DFT results

triclinic PdSe6I2 [No. 2], (111) slab; r2SCAN+rVV10; surface energy 0.19 J/m^2
tetragonal Ga2SiS [No. 122]; HSE06 hybrid DFT; calculated E_g^dir 2.26 eV; calculated E_g (with SOC) 2.10 eV
monoclinic Sr2BeO3 [No. 15], (001) slab; r2SCAN meta-GGA; VBM depth below vacuum 3.03 eV
zircon-type YAsO4 [No. 141]; r2SCAN meta-GGA; ρ_calc 4.81 g/cm^3; energy relative to the most stable decomposition products -191 meV/atom; E_coh per atom 5.68 eV atom⁻¹ [lab value: density 4.87 g/cm³ (chernovite)]
orthorhombic CaPb2Bi2 [No. 63]; r2SCAN meta-GGA; enthalpy of formation -0.34 eV atom⁻¹
hexagonal Mg7Sn [No. 187]; r2SCAN meta-GGA; ρ_calc 2.66 g/cm^3; E_coh per atom 1.95 eV atom⁻¹; density of states at the Fermi energy 0.429 per eV per atom
tetragonal FePd5As [No. 123]; r2SCAN meta-GGA; enthalpy of formation -0.30 eV atom⁻¹
cubic PbZrO3 [Pm-3m]; r2SCAN meta-GGA; enthalpy of formation -2.65 eV atom⁻¹
trigonal Y2O2Te [No. 164]; r2SCAN meta-GGA; shear modulus μ 61.7 GPa; Young's modulus 154 GPa
orthorhombic HfP2S6 [No. 43]; r2SCAN meta-GGA; net spin moment 0.00 Bohr magnetons per atom
orthorhombic MoGa2 [No. 70], (111) slab; r2SCAN+rVV10; work function φ 4.76 eV
tetragonal Th3Bi2N2 [No. 139]; r2SCAN meta-GGA; enthalpy of formation -1.42 eV atom⁻¹